Calculations on O at the [1-10]-tilt Σ11 (113) symmetric grain boundary in fcc Rh (1.19 solutes per nm² of boundary) with DFT (r2SCAN) (remark: this method missed its lab check) yield a solute segregation energy from its most stable site in bulk Rh to the most favourable segregation site (negative for exothermic segregation) of -0.64 eV.